Relaxed structures from a DFT study of a neutral Sb atom on N's site in clean AlN(10-10)

They can include metastable forms and reference structures, such as a clean host or a free molecule. Learned potentials proposed many of the starting structures, and made any amorphous part.

A slab (Al80H16N79Sb), relaxed in r2SCAN+rVV10 with the first 48 atoms held:
176
Lattice="12.4152 0 0 0 9.9456 0 0 0 25" pbc="T T F"
H 0 4.48 6
H 3.104 4.48 6
H 6.208 4.48 6
H 9.311 4.48 6
H 0 9.453 6
H 3.104 9.453 6
H 6.208 9.453 6
H 9.311 9.453 6
H 0 2.213 6.542
H 3.104 2.213 6.542
H 6.208 2.213 6.542
H 9.311 2.213 6.542
H 0 7.186 6.542
H 3.104 7.186 6.542
H 6.208 7.186 6.542
H 9.311 7.186 6.542
Al 0 0 7.501
Al 3.104 0 7.501
Al 6.208 0 7.501
Al 9.311 0 7.501
N 0 1.898 7.501
N 3.104 1.898 7.501
N 6.208 1.898 7.501
N 9.311 1.898 7.501
Al 0 4.973 7.501
Al 3.104 4.973 7.501
Al 6.208 4.973 7.501
Al 9.311 4.973 7.501
N 0 6.871 7.501
N 3.104 6.871 7.501
N 6.208 6.871 7.501
N 9.311 6.871 7.501
Al 1.552 2.486 8.397
Al 4.656 2.486 8.397
Al 7.76 2.486 8.397
Al 10.863 2.486 8.397
N 1.552 4.385 8.397
N 4.656 4.385 8.397
N 7.76 4.385 8.397
N 10.863 4.385 8.397
Al 1.552 7.459 8.397
Al 4.656 7.459 8.397
Al 7.76 7.459 8.397
Al 10.863 7.459 8.397
N 1.552 9.357 8.397
N 4.656 9.357 8.397
N 7.76 9.357 8.397
N 10.863 9.357 8.397
N 1.553 1.88 10.176
N 4.656 1.88 10.175
N 7.758 1.88 10.176
N 10.863 1.881 10.177
Al 1.554 4.949 10.184
Al 4.656 4.949 10.184
Al 7.758 4.949 10.184
Al 10.863 4.948 10.185
N 1.553 6.852 10.175
N 4.656 6.852 10.175
N 7.759 6.852 10.175
N 10.863 6.852 10.175
Al 1.552 9.922 10.183
Al 4.656 9.922 10.183
Al 7.759 9.922 10.183
Al 10.863 9.922 10.183
Al 0.002 2.471 11.081
Al 3.105 2.47 11.082
Al 6.207 2.47 11.082
Al 9.31 2.471 11.081
N 0.003 4.366 11.089
N 3.106 4.366 11.092
N 6.206 4.366 11.092
N 9.308 4.366 11.089
Al 0.001 7.443 11.079
Al 3.104 7.444 11.079
Al 6.207 7.444 11.079
Al 9.311 7.443 11.079
N 0.001 9.339 11.087
N 3.104 9.339 11.087
N 6.207 9.339 11.087
N 9.311 9.339 11.087
N 0.004 1.88 12.874
N 3.106 1.879 12.873
N 6.205 1.879 12.873
N 9.307 1.88 12.874
Al 0.006 4.951 12.879
Al 3.108 4.953 12.883
Al 6.203 4.953 12.883
Al 9.305 4.951 12.879
N 0.003 6.85 12.869
N 3.105 6.851 12.87
N 6.206 6.851 12.87
N 9.309 6.85 12.869
Al 0.001 9.925 12.877
Al 3.104 9.925 12.878
Al 6.207 9.925 12.878
Al 9.31 9.925 12.877
Al 1.557 2.47 13.769
Al 4.656 2.471 13.769
Al 7.754 2.47 13.769
Al 10.863 2.469 13.761
N 1.561 4.365 13.782
N 4.656 4.367 13.792
N 7.75 4.365 13.782
N 10.863 4.364 13.758
Al 1.554 7.443 13.761
Al 4.656 7.444 13.761
Al 7.758 7.443 13.761
Al 10.863 7.444 13.755
N 1.553 9.34 13.771
N 4.656 9.339 13.77
N 7.759 9.339 13.771
N 10.863 9.339 13.766
N 10.863 6.849 15.549
N 1.562 1.883 15.57
N 4.656 1.877 15.563
N 7.749 1.883 15.57
N 10.863 1.873 15.556
Al 1.561 4.94 15.588
Al 7.751 4.94 15.588
Al 10.863 4.945 15.554
Al 4.656 4.95 15.598
N 1.558 6.843 15.556
N 4.656 6.849 15.558
N 7.754 6.843 15.556
Al 1.553 9.922 15.575
Al 4.656 9.921 15.572
Al 7.759 9.922 15.575
Al 10.863 9.915 15.571
Al 0 2.478 16.419
Al 9.311 2.478 16.419
N 9.318 4.365 16.432
N 12.409 4.365 16.432
Al 0.001 7.451 16.409
Al 3.107 7.462 16.415
Al 6.205 7.462 16.415
Al 9.31 7.451 16.409
N 0.001 9.336 16.447
N 3.105 9.343 16.447
N 6.206 9.343 16.447
N 9.31 9.336 16.447
Al 3.119 2.468 16.45
Al 6.193 2.468 16.45
N 3.123 4.363 16.512
N 6.188 4.363 16.512
N 9.315 1.837 18.25
N 12.412 1.837 18.25
N 3.087 6.839 18.233
N 6.224 6.839 18.233
N 9.318 6.822 18.242
N 12.409 6.822 18.242
N 3.113 1.836 18.267
N 6.198 1.836 18.267
Al 9.346 4.921 18.297
Al 12.381 4.921 18.297
Al 3.104 9.869 18.323
Al 6.207 9.869 18.323
Al 9.316 9.892 18.324
Al 12.411 9.892 18.324
Al 3.003 4.954 18.36
Al 6.308 4.954 18.36
Al 1.547 2.567 18.908
Al 7.764 2.567 18.908
Al 10.863 2.579 18.896
Al 1.539 7.566 18.894
Al 7.773 7.566 18.894
Al 10.863 7.561 18.893
Al 4.656 7.498 18.979
Al 4.656 2.386 19.119
N 1.476 4.313 19.064
N 7.835 4.313 19.064
N 10.863 4.327 19.085
N 1.547 9.313 19.092
N 4.656 9.28 19.095
N 7.765 9.313 19.092
N 10.863 9.307 19.093
Sb 4.656 4.551 20.456

A slab (Al80H16N79Sb), relaxed in r2SCAN+rVV10 with the first 48 atoms held:
176
Lattice="12.4152 0 0 0 9.9456 0 0 0 25" pbc="T T F"
H 0 4.48 6
H 3.104 4.48 6
H 6.208 4.48 6
H 9.311 4.48 6
H 0 9.453 6
H 3.104 9.453 6
H 6.208 9.453 6
H 9.311 9.453 6
H 0 2.213 6.542
H 3.104 2.213 6.542
H 6.208 2.213 6.542
H 9.311 2.213 6.542
H 0 7.186 6.542
H 3.104 7.186 6.542
H 6.208 7.186 6.542
H 9.311 7.186 6.542
Al 0 0 7.501
Al 3.104 0 7.501
Al 6.208 0 7.501
Al 9.311 0 7.501
N 0 1.898 7.501
N 3.104 1.898 7.501
N 6.208 1.898 7.501
N 9.311 1.898 7.501
Al 0 4.973 7.501
Al 3.104 4.973 7.501
Al 6.208 4.973 7.501
Al 9.311 4.973 7.501
N 0 6.871 7.501
N 3.104 6.871 7.501
N 6.208 6.871 7.501
N 9.311 6.871 7.501
Al 1.552 2.486 8.397
Al 4.656 2.486 8.397
Al 7.76 2.486 8.397
Al 10.863 2.486 8.397
N 1.552 4.385 8.397
N 4.656 4.385 8.397
N 7.76 4.385 8.397
N 10.863 4.385 8.397
Al 1.552 7.459 8.397
Al 4.656 7.459 8.397
Al 7.76 7.459 8.397
Al 10.863 7.459 8.397
N 1.552 9.357 8.397
N 4.656 9.357 8.397
N 7.76 9.357 8.397
N 10.863 9.357 8.397
N 1.549 1.88 10.176
N 4.656 1.88 10.175
N 7.763 1.88 10.176
N 10.862 1.881 10.178
Al 1.55 4.949 10.183
Al 4.656 4.948 10.183
Al 7.761 4.948 10.184
Al 10.861 4.949 10.184
N 1.55 6.853 10.175
N 4.657 6.852 10.175
N 7.762 6.852 10.176
N 10.862 6.853 10.176
Al 1.55 9.923 10.182
Al 4.657 9.922 10.182
Al 7.763 9.922 10.184
Al 10.862 9.924 10.183
Al 3.103 2.471 11.078
Al 6.21 2.47 11.079
Al 9.312 2.471 11.089
Al 12.413 2.473 11.083
N 3.103 4.366 11.085
N 6.208 4.366 11.087
N 9.311 4.367 11.092
N 12.413 4.368 11.088
Al 3.103 7.443 11.077
Al 6.21 7.442 11.079
Al 9.312 7.444 11.084
Al 12.413 7.444 11.079
N 3.103 9.339 11.083
N 6.211 9.337 11.084
N 9.315 9.341 11.094
N 12.413 9.341 11.088
N 3.101 1.878 12.868
N 6.211 1.876 12.868
N 9.312 1.881 12.885
N 12.413 1.884 12.877
Al 6.209 4.949 12.878
Al 3.101 4.951 12.875
Al 9.309 4.951 12.884
Al 12.409 4.954 12.879
N 6.212 6.848 12.87
N 3.102 6.851 12.868
N 9.314 6.853 12.877
N 12.411 6.854 12.871
Al 3.104 9.926 12.87
Al 6.216 9.923 12.872
Al 9.317 9.928 12.887
Al 12.411 9.931 12.875
Al 1.553 2.476 13.767
Al 4.656 2.47 13.755
Al 7.754 2.468 13.779
Al 10.865 2.474 13.782
N 1.547 4.369 13.767
N 4.653 4.364 13.765
N 7.757 4.364 13.778
N 10.861 4.371 13.78
Al 1.549 7.446 13.754
Al 4.658 7.436 13.754
Al 7.761 7.441 13.768
Al 10.864 7.448 13.77
N 1.547 9.341 13.762
N 4.66 9.33 13.752
N 7.765 9.337 13.774
N 10.871 9.345 13.791
N 4.656 1.865 15.538
Al 4.676 9.913 15.541
N 1.551 1.886 15.567
N 7.746 1.874 15.581
N 10.873 1.889 15.587
Al 1.543 4.944 15.568
Al 4.651 4.926 15.572
Al 7.748 4.932 15.587
Al 10.853 4.951 15.583
N 4.658 6.834 15.551
N 7.763 6.841 15.566
N 1.545 6.851 15.552
N 10.867 6.861 15.574
Al 1.546 9.937 15.551
Al 7.768 9.918 15.578
Al 10.874 9.932 15.598
Al 9.3 2.479 16.436
N 3.089 4.363 16.442
Al 3.106 7.427 16.394
Al 6.208 7.433 16.419
Al 0.008 7.465 16.423
Al 9.31 7.458 16.427
N 3.1 9.317 16.39
N 6.215 9.322 16.436
Al 0.02 2.51 16.462
Al 3.116 2.468 16.455
Al 6.173 2.464 16.461
N 6.194 4.349 16.455
N 9.304 4.366 16.464
N 12.409 4.397 16.458
N 9.322 9.345 16.47
N 0.028 9.355 16.494
Al 3.193 0.046 18.149
N 3.092 6.82 18.246
Al 12.406 0.031 18.34
N 6.15 1.828 18.294
N 9.278 1.854 18.283
N 12.399 1.904 18.282
Al 6.143 4.845 18.339
Al 3.077 4.879 18.318
Al 9.284 4.926 18.336
Al 12.411 4.96 18.316
N 6.191 6.771 18.26
N 9.318 6.827 18.264
N 0.036 6.892 18.285
Al 6.231 9.892 18.306
Al 9.31 9.898 18.352
Al 7.704 2.577 18.924
Al 10.826 2.62 18.903
Al 4.653 7.549 18.855
Al 7.743 7.524 18.901
Al 1.599 7.622 18.904
Al 10.864 7.581 18.907
Al 4.464 2.39 19.048
N 4.652 9.296 18.983
N 4.585 4.196 19.053
N 7.73 4.332 19.098
N 1.526 4.382 19.095
N 10.856 4.374 19.088
N 7.758 9.276 19.092
N 10.886 9.331 19.114
N 1.66 9.451 19.125
Al 1.358 2.641 19.343
Sb 2.395 0.829 20.884

A slab (Al80H16N79Sb), relaxed in r2SCAN+rVV10 with the first 48 atoms held:
176
Lattice="12.4152 0 0 0 9.9456 0 0 0 25" pbc="T T F"
H 0 4.48 6
H 3.104 4.48 6
H 6.208 4.48 6
H 9.311 4.48 6
H 0 9.453 6
H 3.104 9.453 6
H 6.208 9.453 6
H 9.311 9.453 6
H 0 2.213 6.542
H 3.104 2.213 6.542
H 6.208 2.213 6.542
H 9.311 2.213 6.542
H 0 7.186 6.542
H 3.104 7.186 6.542
H 6.208 7.186 6.542
H 9.311 7.186 6.542
Al 0 0 7.501
Al 3.104 0 7.501
Al 6.208 0 7.501
Al 9.311 0 7.501
N 0 1.898 7.501
N 3.104 1.898 7.501
N 6.208 1.898 7.501
N 9.311 1.898 7.501
Al 0 4.973 7.501
Al 3.104 4.973 7.501
Al 6.208 4.973 7.501
Al 9.311 4.973 7.501
N 0 6.871 7.501
N 3.104 6.871 7.501
N 6.208 6.871 7.501
N 9.311 6.871 7.501
Al 1.552 2.486 8.397
Al 4.656 2.486 8.397
Al 7.76 2.486 8.397
Al 10.863 2.486 8.397
N 1.552 4.385 8.397
N 4.656 4.385 8.397
N 7.76 4.385 8.397
N 10.863 4.385 8.397
Al 1.552 7.459 8.397
Al 4.656 7.459 8.397
Al 7.76 7.459 8.397
Al 10.863 7.459 8.397
N 1.552 9.357 8.397
N 4.656 9.357 8.397
N 7.76 9.357 8.397
N 10.863 9.357 8.397
N 1.554 1.88 10.179
N 4.654 1.88 10.179
N 7.762 1.878 10.175
N 10.861 1.878 10.175
Al 1.553 4.948 10.184
Al 4.655 4.948 10.184
Al 7.768 4.951 10.174
Al 10.855 4.951 10.174
N 1.55 6.853 10.178
N 4.657 6.853 10.178
N 7.763 6.854 10.175
N 10.859 6.854 10.175
Al 1.552 9.922 10.185
Al 4.656 9.922 10.185
Al 7.762 9.923 10.185
Al 10.86 9.923 10.185
Al 3.104 2.474 11.091
Al 6.21 2.466 11.082
Al 9.311 2.469 11.086
Al 12.413 2.466 11.082
N 3.104 4.369 11.096
N 6.221 4.361 11.061
N 9.311 4.368 11.092
N 12.402 4.361 11.061
Al 3.104 7.439 11.085
Al 6.213 7.447 11.078
Al 9.311 7.447 11.087
Al 12.41 7.447 11.078
N 3.104 9.339 11.092
N 6.211 9.342 11.09
N 9.311 9.341 11.098
N 12.412 9.342 11.09
Al 6.247 4.947 12.832
Al 12.376 4.947 12.832
N 3.104 1.892 12.89
N 6.213 1.882 12.875
N 9.311 1.88 12.88
N 12.41 1.882 12.875
Al 3.104 4.939 12.899
Al 9.311 4.957 12.882
N 3.104 6.839 12.882
N 6.219 6.847 12.868
N 12.403 6.847 12.868
N 9.311 6.856 12.881
Al 3.104 9.937 12.882
Al 6.214 9.932 12.881
Al 9.311 9.926 12.893
Al 12.409 9.932 12.881
N 1.494 4.363 13.724
N 4.714 4.363 13.724
Al 1.546 7.461 13.739
Al 4.662 7.461 13.739
Al 1.546 2.451 13.801
Al 4.661 2.451 13.801
Al 7.761 2.47 13.779
Al 10.861 2.47 13.779
N 7.769 4.371 13.786
N 10.854 4.371 13.786
Al 7.761 7.446 13.781
Al 10.862 7.446 13.781
N 1.551 9.329 13.751
N 4.656 9.329 13.751
N 7.757 9.341 13.792
N 10.866 9.341 13.792
Al 1.261 5.074 15.439
Al 4.947 5.074 15.439
N 1.498 1.727 15.552
N 4.709 1.727 15.552
N 7.761 1.881 15.577
N 10.861 1.881 15.577
Al 7.813 4.944 15.604
Al 10.81 4.944 15.604
N 7.772 6.849 15.581
N 10.851 6.849 15.581
N 1.493 6.956 15.559
N 4.715 6.956 15.559
Al 1.502 9.792 15.582
Al 4.706 9.792 15.582
Al 7.765 9.929 15.6
Al 10.857 9.929 15.6
Al 0.015 2.475 16.438
Al 6.193 2.475 16.438
Al 9.311 2.477 16.446
Al 9.311 7.47 16.448
Al 3.104 1.893 16.503
N 6.301 4.372 16.503
N 9.311 4.358 16.498
N 12.322 4.372 16.503
Al 3.104 7.345 16.516
Al 6.251 7.47 16.486
Al 12.372 7.47 16.486
N 3.104 9.34 16.537
N 6.247 9.331 16.519
N 12.376 9.331 16.519
N 9.311 9.351 16.481
Sb 3.104 4.334 16.748
N 0.018 1.897 18.281
N 6.189 1.897 18.281
N 9.311 1.863 18.284
N 0.004 6.82 18.32
N 6.204 6.82 18.32
N 9.311 6.838 18.282
Al 0.016 4.922 18.444
Al 6.191 4.922 18.444
Al 9.311 4.935 18.367
Al 6.219 9.937 18.378
Al 9.311 9.912 18.36
Al 12.403 9.937 18.378
N 3.104 1.737 18.458
Al 3.104 9.831 18.529
N 3.104 6.884 18.604
Al 7.758 2.612 18.929
Al 10.865 2.612 18.929
Al 7.767 7.575 18.945
Al 10.856 7.575 18.945
Al 1.573 2.62 18.976
Al 4.635 2.62 18.976
N 7.774 4.356 19.148
N 10.849 4.356 19.148
Al 3.104 5.05 19.12
Al 1.492 7.605 19.053
Al 4.715 7.605 19.053
N 7.766 9.326 19.131
N 10.856 9.326 19.131
N 1.494 9.343 19.208
N 4.713 9.343 19.208
N 1.464 4.329 19.494
N 4.744 4.329 19.494

A slab (Al80H16N79Sb), relaxed in r2SCAN+rVV10 with the first 48 atoms held:
176
Lattice="12.4152 0 0 0 9.9456 0 0 0 25" pbc="T T F"
H 0 4.48 6
H 3.104 4.48 6
H 6.208 4.48 6
H 9.311 4.48 6
H 0 9.453 6
H 3.104 9.453 6
H 6.208 9.453 6
H 9.311 9.453 6
H 0 2.213 6.542
H 3.104 2.213 6.542
H 6.208 2.213 6.542
H 9.311 2.213 6.542
H 0 7.186 6.542
H 3.104 7.186 6.542
H 6.208 7.186 6.542
H 9.311 7.186 6.542
Al 0 0 7.501
Al 3.104 0 7.501
Al 6.208 0 7.501
Al 9.311 0 7.501
N 0 1.898 7.501
N 3.104 1.898 7.501
N 6.208 1.898 7.501
N 9.311 1.898 7.501
Al 0 4.973 7.501
Al 3.104 4.973 7.501
Al 6.208 4.973 7.501
Al 9.311 4.973 7.501
N 0 6.871 7.501
N 3.104 6.871 7.501
N 6.208 6.871 7.501
N 9.311 6.871 7.501
Al 1.552 2.486 8.397
Al 4.656 2.486 8.397
Al 7.76 2.486 8.397
Al 10.863 2.486 8.397
N 1.552 4.385 8.397
N 4.656 4.385 8.397
N 7.76 4.385 8.397
N 10.863 4.385 8.397
Al 1.552 7.459 8.397
Al 4.656 7.459 8.397
Al 7.76 7.459 8.397
Al 10.863 7.459 8.397
N 1.552 9.357 8.397
N 4.656 9.357 8.397
N 7.76 9.357 8.397
N 10.863 9.357 8.397
N 1.526 1.873 10.158
N 4.656 1.88 10.168
N 7.785 1.873 10.158
N 10.863 1.881 10.182
Al 10.863 4.948 10.188
Al 1.543 4.953 10.182
Al 4.656 4.95 10.185
Al 7.768 4.953 10.182
N 1.545 6.855 10.175
N 4.656 6.854 10.183
N 7.766 6.855 10.175
N 10.863 6.853 10.179
Al 1.546 9.916 10.189
Al 4.656 9.917 10.188
Al 7.765 9.916 10.189
Al 10.863 9.922 10.193
Al 3.07 2.463 11.029
Al 6.241 2.463 11.029
Al 9.316 2.467 11.097
Al 12.411 2.467 11.097
N 3.096 4.361 11.081
N 6.215 4.361 11.081
N 9.313 4.367 11.102
N 12.414 4.367 11.102
Al 9.315 7.444 11.092
Al 12.411 7.444 11.092
Al 3.095 7.45 11.08
Al 6.216 7.45 11.08
N -0.001 9.34 11.109
N 3.1 9.341 11.094
N 6.211 9.341 11.094
N 9.313 9.34 11.109
N 3.068 1.879 12.799
N 6.243 1.879 12.799
N 9.313 1.882 12.893
N 12.413 1.882 12.893
Al 9.317 4.948 12.897
Al 12.41 4.948 12.897
Al 3.057 4.97 12.865
Al 6.254 4.97 12.865
N 3.059 6.842 12.863
N 6.253 6.842 12.863
N 9.317 6.853 12.886
N 12.41 6.853 12.886
Al 0.001 9.931 12.907
Al 3.122 9.909 12.904
Al 6.189 9.909 12.904
Al 9.31 9.931 12.907
Al 4.656 2.622 13.452
N 4.656 4.483 13.729
Al 4.656 7.314 13.723
N 4.656 9.183 13.739
Al 1.556 2.452 13.809
Al 7.755 2.452 13.809
Al 10.863 2.466 13.797
N 1.545 4.351 13.801
N 7.766 4.351 13.801
N 10.863 4.367 13.808
Al 10.863 7.444 13.789
Al 1.538 7.463 13.785
Al 7.773 7.463 13.785
N 10.863 9.34 13.807
N 1.558 9.361 13.815
N 7.753 9.361 13.815
N 1.445 1.878 15.632
N 7.867 1.878 15.632
N 10.863 1.864 15.594
Al 4.656 4.864 15.63
Al 10.863 4.95 15.616
Al 1.485 4.97 15.587
Al 7.826 4.97 15.587
N 1.493 6.836 15.563
N 7.818 6.836 15.563
N 4.656 6.864 15.608
N 10.863 6.851 15.593
Al 4.656 9.28 15.643
Al 1.562 9.899 15.648
Al 7.749 9.899 15.648
Al 10.863 9.913 15.619
Sb 4.656 1.758 15.682
Al 9.379 2.469 16.5
Al 12.348 2.469 16.5
N 9.332 4.355 16.517
N 12.394 4.355 16.517
Al 3.03 7.273 16.523
Al 6.281 7.273 16.523
Al 9.325 7.467 16.464
Al 12.402 7.467 16.464
N 9.323 9.344 16.52
N 12.404 9.344 16.52
N 3.018 4.527 16.56
N 6.293 4.527 16.56
N 3.019 9.142 16.563
N 6.292 9.142 16.563
Al 2.735 2.678 16.714
Al 6.576 2.678 16.714
N 0.005 6.821 18.296
N 9.306 6.82 18.296
N 2.98 1.843 18.449
N 6.331 1.843 18.449
N 9.338 1.851 18.356
N 12.388 1.851 18.356
Al 9.315 4.928 18.383
Al 12.412 4.928 18.383
N 3.104 6.811 18.411
N 6.208 6.811 18.411
Al 3.066 9.883 18.386
Al 6.246 9.883 18.386
Al 9.324 9.89 18.406
Al 12.402 9.89 18.406
Al 3.094 4.935 18.483
Al 6.217 4.935 18.483
Al 4.656 2.518 18.846
Al 10.863 7.544 18.95
Al 10.863 2.611 19.002
Al 1.536 7.571 18.985
Al 4.656 7.614 18.97
Al 7.776 7.571 18.985
N 4.656 4.264 19.123
N 4.656 9.366 19.127
Al 1.475 2.569 19.15
Al 7.837 2.569 19.15
N 1.522 4.333 19.195
N 7.79 4.333 19.195
N 10.863 4.362 19.171
N 1.527 9.313 19.198
N 7.785 9.313 19.199
N 10.863 9.287 19.174

A slab (Al80H16N79Sb), relaxed in r2SCAN+rVV10 with the first 48 atoms held:
176
Lattice="12.4152 0 0 0 9.9456 0 0 0 25" pbc="T T F"
H 0 4.48 6
H 3.104 4.48 6
H 6.208 4.48 6
H 9.311 4.48 6
H 0 9.453 6
H 3.104 9.453 6
H 6.208 9.453 6
H 9.311 9.453 6
H 0 2.213 6.542
H 3.104 2.213 6.542
H 6.208 2.213 6.542
H 9.311 2.213 6.542
H 0 7.186 6.542
H 3.104 7.186 6.542
H 6.208 7.186 6.542
H 9.311 7.186 6.542
Al 0 0 7.501
Al 3.104 0 7.501
Al 6.208 0 7.501
Al 9.311 0 7.501
N 0 1.898 7.501
N 3.104 1.898 7.501
N 6.208 1.898 7.501
N 9.311 1.898 7.501
Al 0 4.973 7.501
Al 3.104 4.973 7.501
Al 6.208 4.973 7.501
Al 9.311 4.973 7.501
N 0 6.871 7.501
N 3.104 6.871 7.501
N 6.208 6.871 7.501
N 9.311 6.871 7.501
Al 1.552 2.486 8.397
Al 4.656 2.486 8.397
Al 7.76 2.486 8.397
Al 10.863 2.486 8.397
N 1.552 4.385 8.397
N 4.656 4.385 8.397
N 7.76 4.385 8.397
N 10.863 4.385 8.397
Al 1.552 7.459 8.397
Al 4.656 7.459 8.397
Al 7.76 7.459 8.397
Al 10.863 7.459 8.397
N 1.552 9.357 8.397
N 4.656 9.357 8.397
N 7.76 9.357 8.397
N 10.863 9.357 8.397
N 1.519 1.875 10.126
N 4.688 1.875 10.126
N 7.761 1.884 10.189
N 10.862 1.884 10.189
Al 7.765 4.943 10.195
Al 10.858 4.943 10.195
Al 1.504 4.972 10.177
Al 4.704 4.972 10.177
N 1.505 6.842 10.17
N 4.703 6.842 10.17
N 7.765 6.853 10.184
N 10.858 6.853 10.184
Al 1.572 9.897 10.206
Al 4.636 9.897 10.206
Al 7.758 9.927 10.197
Al 10.864 9.927 10.197
Al 3.104 2.63 10.784
Al 3.104 7.302 11.042
N 3.104 9.167 11.045
Al 6.209 2.451 11.129
Al 9.311 2.465 11.105
Al 12.413 2.451 11.129
N 6.215 4.352 11.122
N 9.311 4.367 11.122
N 12.407 4.352 11.122
N 3.104 4.494 11.055
Al 9.311 7.443 11.102
Al 6.225 7.459 11.103
Al 12.398 7.459 11.103
N 9.311 9.34 11.114
N 0.003 9.359 11.129
N 6.204 9.359 11.129
N 6.323 1.88 12.948
N 9.311 1.867 12.9
N 12.3 1.88 12.948
Al 3.104 4.869 12.943
Al 6.269 4.971 12.903
Al 9.311 4.959 12.919
Al 12.354 4.971 12.903
N 6.261 6.839 12.885
N 12.361 6.839 12.885
N 3.104 6.873 12.927
N 9.311 6.856 12.906
Al 3.104 9.278 12.935
Al 0.005 9.909 12.947
Al 6.203 9.909 12.947
Al 9.311 9.917 12.916
Sb 3.104 1.747 12.968
Al 7.835 2.464 13.84
Al 10.788 2.464 13.84
N 7.783 4.361 13.844
N 10.84 4.361 13.844
Al 7.775 7.453 13.818
Al 10.847 7.453 13.818
N 7.774 9.34 13.839
N 10.849 9.34 13.839
N 1.47 4.496 13.886
N 4.738 4.496 13.886
Al 1.475 7.297 13.867
Al 4.733 7.297 13.867
N 1.468 9.163 13.882
N 4.739 9.163 13.882
Al 1.204 2.635 14.042
Al 5.004 2.635 14.042
N 7.761 6.851 15.622
N 10.862 6.851 15.622
Al 1.53 9.903 15.637
Al 4.677 9.903 15.637
N 7.782 1.88 15.652
N 10.841 1.88 15.652
Al 7.768 4.947 15.653
Al 10.855 4.947 15.653
Al 1.535 4.963 15.721
Al 4.672 4.963 15.721
N 1.544 6.837 15.694
N 4.664 6.837 15.694
Al 7.769 9.914 15.651
Al 10.854 9.914 15.651
N 1.462 1.88 15.751
N 4.746 1.88 15.751
Al 3.104 2.461 16.49
Al 9.311 2.486 16.538
N 3.104 4.349 16.538
Al 3.104 7.474 16.507
Al 6.224 7.464 16.514
Al 9.311 7.455 16.495
Al 12.399 7.464 16.514
N 9.311 9.339 16.547
N 3.104 9.362 16.517
Al 6.274 2.473 16.601
Al 12.349 2.473 16.601
N 6.236 4.361 16.565
N 9.311 4.371 16.55
N 12.387 4.361 16.565
N 6.226 9.344 16.552
N 12.397 9.344 16.552
N 3.104 1.852 18.349
N 3.104 6.823 18.341
N 9.311 6.825 18.332
N 6.236 1.85 18.418
N 12.387 1.85 18.418
N 9.311 1.855 18.378
Al 3.104 4.922 18.419
Al 6.219 4.929 18.438
Al 9.311 4.931 18.424
Al 12.403 4.929 18.438
N 6.216 6.824 18.35
N 12.407 6.824 18.35
Al 3.104 9.902 18.404
Al 6.217 9.894 18.432
Al 9.311 9.895 18.429
Al 12.406 9.894 18.432
Al 1.553 2.589 18.991
Al 4.655 2.589 18.991
Al 1.551 7.561 18.98
Al 4.657 7.561 18.98
Al 7.766 7.56 18.993
Al 10.857 7.56 18.993
Al 7.776 2.598 19.057
Al 10.847 2.598 19.057
N 1.55 4.341 19.18
N 4.658 4.341 19.181
N 7.769 4.352 19.214
N 10.854 4.352 19.214
N 1.554 9.31 19.171
N 4.653 9.31 19.171
N 7.765 9.306 19.202
N 10.857 9.306 19.202
